First-principles data

r2SCAN+rVV10 run on magnesium mercury selenide MgHgSe2 (Pmn21), at 300 kelvin finished: lattice thermal conductivity (a) = 1.6 W/(m K), lattice thermal conductivity (b) = 0.56 W/(m K), lattice thermal conductivity (c) = 1.3 W/(m K)
HSE06 + SOC run on hafnium iridium boride HfIr3B4 (P63/m) finished: undoped Seebeck coefficient with scattering by density of states (300 K) = 30 μV/K, undoped Seebeck coefficient with scattering by density of states (600 K) = 28 μV/K, undoped Seebeck coefficient with scattering by density of states (900 K) = 23 μV/K
r2SCAN + SOC run on B20 RhGe (P213), holes (remark: The undoped crystal's own electrons and holes change the coefficient by 10 μV/K or more up to 10²¹ per cm³ at 300 K, up to 10²¹ at 600 K and up to 10²¹ at 900 K, and the second set's often at heavier doping and lower temperature too. Those values hang on the overlap, and on giving electrons and holes the same relaxation time. HSE06 gives these bands no gap) finished: Seebeck coefficient at 300 K (doping 1e+18 per cm³) = 19 μV/K, Seebeck coefficient at 300 K (doping 1e+19 per cm³) = 19 μV/K, Seebeck coefficient at 300 K (doping 1e+20 per cm³) = 22 μV/K, Seebeck coefficient at 300 K (doping 1e+21 per cm³) = 38 μV/K
r2SCAN + SOC run on MgSb2Se4 (C2/m) (remark: The undoped crystal's own electrons and holes change the coefficient by 10 μV/K or more up to 10¹⁸ per cm³ at 900 K, and the second set's often at heavier doping and lower temperature too. Those values hang on the gap, and on giving electrons and holes the same relaxation time. r2SCAN usually makes a gap too narrow. HSE06 gives these bands a gap of 1.21 eV) finished: undoped carriers of each sign (600 K) = 4.6e+15 per cm³, undoped carriers of each sign (900 K) = 1.8e+17 per cm³